{"compound": "amorphous gallium-zinc oxide (1:5 Ga:Zn)", "system": "Zn atom (bonded to 4 O; 3.85 Å from the defect) at an O vacancy (charge +2; the missing O was bonded to 1 Ga and 2 Zn; nearest metals Ga at 2.4 Å, Zn at 2.7 Å, Zn at 2.7 Å, Zn at 2.7 Å and Zn at 2.8 Å)", "method": "HSE06 on r2SCAN geometries", "remark": "such values missed their lab check; a learned potential made the glass", "quadrupole coupling C_Q of ⁶⁷Zn [MHz]": -17.2}
{"compound": "amorphous gallium-zinc oxide (1:2 Ga:Zn)", "system": "Zn atom (neighbours O at 1.81, 1.84 and 2.04 Å; nearest metal Zn at 2.79 Å; 2.12 Å from the defect) at an O vacancy (charge +2; the missing O was bonded to 1 Ga and 3 Zn; nearest metals Zn at 2.1 Å, Zn at 2.3 Å, Zn at 2.5 Å, Ga at 3.1 Å and Zn at 3.3 Å)", "method": "LAK on r2SCAN geometries", "remark": "such values missed their lab check; a learned potential made the glass; includes a lasting rearrangement of the glass; the sign means little, as η is near 1", "quadrupole coupling C_Q of ⁶⁷Zn [MHz]": 49.9, "field-gradient asymmetry η": 0.82}
{"compound": "amorphous gallium-zinc oxide (2:1 Ga:Zn)", "system": "Zn atom (bonded to 4 O; 3.85 Å from the defect) at an O vacancy holding two H (charge +2; as one H on metal and a hydroxyl; the missing O was bonded to 2 Ga and 2 Zn; nearest metals Ga at 1.9 Å, Zn at 1.9 Å, Ga at 2.4 Å, Zn at 2.5 Å and Zn at 3.3 Å)", "method": "r2SCAN", "remark": "such values missed their lab check; a learned potential made the glass", "quadrupole coupling C_Q of ⁶⁷Zn [MHz]": 26.0, "field-gradient asymmetry η": 0.75}
{"compound": "amorphous indium-zinc oxide (1:3 In:Zn)", "system": "Zn atom (bonded to 3 O; 3.98 Å from the defect) at interstitial H (charge -1; as a hydroxyl; nearest metals Zn at 2.3 Å, Zn at 2.5 Å, Zn at 2.7 Å, In at 2.7 Å and In at 2.7 Å)", "method": "r2SCAN", "remark": "such values missed their lab check; a learned potential made the glass; it may ionize in a larger cell; metals trap two of the electrons, and in HSE06 such forms are almost never as stable as charge +1", "quadrupole coupling C_Q of ⁶⁷Zn [MHz]": 54.8, "field-gradient asymmetry η": 0.23}
{"compound": "In-Ga-Zn oxide (amorphous, 4:1:1 metal atomic ratio)", "system": "Zn atom (bonded to 4 O at 1.93 to 1.99 Å), defect-free, quenched sample 7", "method": "LAK on r2SCAN geometries", "remark": "such values missed their lab check; a learned potential made the glass; the sign means little, as η is near 1", "quadrupole coupling C_Q of ⁶⁷Zn [MHz]": -15.4}
{"compound": "In-Ga-Zn oxide (amorphous, 5:1:6 metal atomic ratio)", "system": "Zn atom (bonded to 3 O and 1 H; to 4 O without the defect; 1.71 Å from the defect) at an O vacancy holding one H (charge -1; as H on metal; the missing O was bonded to 1 In, 1 Ga and 2 Zn; nearest metals Ga at 1.5 Å, Zn at 1.9 Å, In at 2.0 Å, Zn at 2.7 Å and Zn at 2.8 Å)", "method": "HSE06 on r2SCAN geometries", "remark": "such values missed their lab check; a learned potential made the glass; it may ionize in a larger cell; metals trap two of the electrons, and in HSE06 such forms are almost never as stable as charge +1", "quadrupole coupling C_Q of ⁶⁷Zn [MHz]": 40.6}
{"compound": "amorphous indium-zinc oxide (2:1 In:Zn)", "system": "Zn atom (bonded to 4 O; 3.92 Å from the defect) at interstitial H (charge +1; as a hydroxyl; nearest metals Zn at 2.4 Å, Zn at 2.5 Å, Zn at 2.5 Å, In at 2.8 Å and Zn at 2.9 Å)", "method": "HSE06 on r2SCAN geometries", "remark": "such values missed their lab check; a learned potential made the glass", "quadrupole coupling C_Q of ⁶⁷Zn [MHz]": 13.7}
{"compound": "amorphous In-Zn oxide (In:Zn = 1:2)", "system": "Zn atom (bonded to 4 O at 1.92 to 2.02 Å), defect-free, quenched sample 7", "method": "r2SCAN with semicore states", "remark": "such values missed their lab check; a learned potential made the glass", "quadrupole coupling C_Q of ⁶⁷Zn [MHz]": -14.4}
{"compound": "amorphous In-Ga-Zn oxide (In:Ga:Zn = 1:1:4)", "system": "Zn atom (bonded to 4 O; 3.37 Å from the defect) at an O vacancy (charge 0; the missing O was bonded to 3 Zn; nearest metals Zn at 1.6 Å, Zn at 1.7 Å, Zn at 2.1 Å, Zn at 3.0 Å and Zn at 3.0 Å)", "method": "LAK on r2SCAN geometries", "remark": "such values missed their lab check; a learned potential made the glass", "quadrupole coupling C_Q of ⁶⁷Zn [MHz]": -16.3}
{"compound": "a-InGaZnO4", "system": "Zn atom (bonded to 5 O; 3.72 Å from the defect) at an O vacancy with one H 3.4 Å away (charge -1; as H on metal; the missing O was bonded to 3 In and 1 Ga; the metals nearest to the vacant site are Ga at 1.5 Å, Zn at 1.9 Å, Ga at 2.2 Å, Zn at 3.2 Å and Ga at 3.3 Å)", "method": "r2SCAN", "remark": "such values missed their lab check; a learned potential made the glass; metals trap two of the electrons, and in HSE06 such forms are almost never as stable as charge +1", "quadrupole coupling C_Q of ⁶⁷Zn [MHz]": -4.3, "field-gradient asymmetry η": 0.89}
{"compound": "amorphous In-Ga-Zn oxide (In:Ga:Zn = 2:3:1)", "system": "Zn atom (bonded to 4 O; to 5 O without the defect; 3.92 Å from the defect) at interstitial H (charge -1; as H on metal; nearest metals Ga at 1.9 Å, In at 1.9 Å, Ga at 3.0 Å, Ga at 3.2 Å and Ga at 3.3 Å)", "method": "r2SCAN", "remark": "such values missed their lab check; a learned potential made the glass; usually not the lowest form at this charge", "quadrupole coupling C_Q of ⁶⁷Zn [MHz]": -23.3, "field-gradient asymmetry η": 0.34}
{"compound": "In-Ga-Zn oxide (amorphous, 1:1:2 metal atomic ratio)", "system": "Zn atom (bonded to 4 O at 1.95 to 2.05 Å), defect-free, quenched sample 8", "method": "r2SCAN with semicore states", "remark": "such values missed their lab check; a learned potential made the glass", "quadrupole coupling C_Q of ⁶⁷Zn [MHz]": -21.9}